PBEsol run on C at the coincidence interface of Mo(110) with Ta-terminated WC-type TaN(0001), one solute atom per 1.05 nm², matched at 15:14 surface cells, rotated by 0.4°, TaN strained by 1.4% and -0.7% (remark: the same calculation in r2SCAN missed its lab check; an idealized interface, with no sites tried inside the TaN) finished: Rice-Wang ΔW_sep per solute, solute retained on the cleaved TaN surface (< 0 embrittling) = 0.81 eV
r2SCAN-D4/SMD//B3LYP-D4 run on reaction of Si(CH3)(OSiH3)3 with HCl in water to give SiCl(CH3)(OSiH3)2 and SiH3(OH), undissociated molecules at 1 mol/L in pure water, no explicit solvent (remark: checked against only a few measurements) finished: reaction free energy at 25 °C = 8.6 kJ mol⁻¹
binary-encounter-Bethe (BEB) theory on Hartree-Fock orbitals with an ωB97M-V threshold run on gaseous LuO, name: lutetium monoxide (remark: not checked against measurements; Hartree-Fock's electronic state may differ from DFT's) finished: total ionisation cross section σ_ion for 50 eV electrons = 6.30 Å², total ionisation cross section σ_ion for 70 eV electrons = 6.55 Å², total ionisation cross section σ_ion for 100 eV electrons = 6.43 Å², total ionisation cross section σ_ion for 200 eV electrons = 5.41 Å², total ionisation cross section σ_ion for 500 eV electrons = 3.59 Å², total ionisation cross section σ_ion for 1000 eV electrons = 2.39 Å²
ωB97X-D3(BJ) run on gaseous InH(OH)⁻, singlet, anion of: hydrido(hydroxo)indium finished: Hirshfeld partial charge on indium = -0.22 e, Hirshfeld charge of the monatomic H ligand on the In center = -0.31 e, net Hirshfeld charge of the hydroxide ligand = -0.47 e
transition-state theory on optB88-vdW//r2SCAN+rVV10 run on bare amorphous HfO2 substrate, reaction HfCl4 → HfCl3* + Cl*, 1.19 nm² cell, gas at 10 Pa (remark: r2SCAN+rVV10 missed its lab check on sticking probabilities; an unconfirmed saddle; one patch of a glass that a learned potential made; other bonds change too; the adsorbed molecule has a nearly broken bond; with estimated vibrations) finished: Arrhenius activation energy of the reaction from the adsorbed state at 250 °C = 0.06 eV, lg(k/s⁻¹) for the reaction starting from the adsorbed state, 250 °C = 12.6, lg(rf / s⁻¹) per site, reverse reaction excluded, T = 250 °C = 4.1
ωB97X-D3(BJ) run on gas-phase ligand-exchange reaction MoOCl4 + SiH2I2 → MoOCl3I + SiH2ClI finished: entropy change from separated reactants to the transition state on the singlet potential energy surface at 298 K and 1 bar = -181.5 J/(mol K), zero-point energy correction to the activation enthalpy from separated reactants (singlet pathway) = 2.9 kJ mol⁻¹
r2SCAN-D4/SMD//B3LYP-D4 run on hydrolytic scission of the Si–N linkage of Si(NH2)2F-NHSiH3, a molecular model of silicon nitride, facilitated by 1,2-diaminoethane in aqueous medium, 3 further explicit waters, etchant at 1 mol/L, associative path (remark: this method missed its lab check) finished: free energy of the pre-reaction complex with respect to the isolated reactants at 25 °C = 17.8 kJ mol⁻¹, ΔG of TS1 for Si-O bond formation at 25 °C with respect to the separate reactants = 43.8 kJ mol⁻¹, Gibbs energy change from the separated reactants to the first intermediate (adduct) at 25 °C = 24.6 kJ mol⁻¹, TS2 free energy referenced to the free reactants (H-transfer step, T = 25 °C) = 23.2 kJ mol⁻¹, G_rel of intermediate 2 (adduct, 25 °C, reference: reactants at infinite separation) = 9.3 kJ mol⁻¹, G(TS3, H transfer) − G(isolated reactants) at 25 °C = 15.8 kJ mol⁻¹
ωB97M-V//ωB97X-D3(BJ) run on the gas-phase dissociative electron attachment e⁻ + Ta(NtBu)F2 → Ta(NtBu)F + F⁻ (remark: not checked against measurements; spin-contaminated) finished: thermochemical threshold at 0 K = 3.23 eV
HSE06 on r2SCAN geometries run on a-InGaZnO4 (cooling rate 270 K/ps), O atom (bonded to 1 Ga and 2 Zn; 3.39 Å from the defect) at an O vacancy (charge 0; the missing O was bonded to 1 In and 2 Ga; nearest metals Ga at 1.7 Å, In at 2.0 Å, Ga at 2.1 Å, Ga at 3.0 Å and Zn at 3.3 Å) (remark: such values missed their lab check; a learned potential made the glass) finished: ¹⁷O quadrupolar coupling constant C_Q = 5.04 MHz
HSE06 run on oxygen-vacancy–fluorine complex near the interface of an amorphous HfO2 film on amorphous InGaZn4O7, 2.7 Å into the amorphous InGaZn4O7 from interface 1 (remark: one site in one model; includes a wider rearrangement of the stack; a lower structure may be missing; not checked against measurements) finished: F binding energy with EF at the valence band edge of a-InGaZn4O7 (free-atom reference, positive = bound) = 2.01 eV, F binding energy with EF at midgap of a-InGaZn4O7 (free-atom reference, positive = bound) = 3.25 eV, binding energy of F relative to a free F atom (positive if bound), Fermi level at the CBM of amorphous InGaZn4O7 = 4.49 eV
r²SCAN run on indium zinc oxide (amorphous, 1 In per 3 Zn), O atom (bonded to 4 In; 3.55 Å from the defect) at interstitial H (charge +1; as a hydroxyl; nearest metals Zn at 2.1 Å, Zn at 2.4 Å, In at 2.6 Å, In at 2.7 Å and Zn at 2.7 Å) (remark: such values missed their lab check; a learned potential made the glass; includes a lasting rearrangement of the glass) finished: ¹⁷O quadrupolar coupling constant C_Q = -2.23 MHz, quadrupolar asymmetry parameter ηQ = 0.40
transition-state theory on rev-vdW-DF2//r2SCAN+rVV10 run on bare (100) face of TiN, reaction Ru(dmbd)(CO)3 → Ru(dmbd)(CO)2* + CO* (Ru(dmbd)(CO)3 = tricarbonyl(2,3-dimethylbutadiene)ruthenium) at a full inhibitor layer of butanethiol (bound by BuSH → C4H9S* + ½ H2; 5.6 per nm²), 1.78 nm² cell, gas at 10 Pa (remark: not checked against measurements; from a constrained structure, not a true saddle; its electronic state is in doubt; the inhibitors move aside, over an unknown barrier; the reference layer relaxed to a lower form; with estimated vibrations) finished: lg(k/s⁻¹) for the reaction starting from the adsorbed state, 250 °C = -49.8